Calculated properties

Q: What does DFT (LDA) give for TiSnTe₄ in P3m1 (at the lattice parameters of ZrSnTe₄)?
A: The density of states within about 0.2 eV of the Fermi energy is 0.601 states/eV per atom.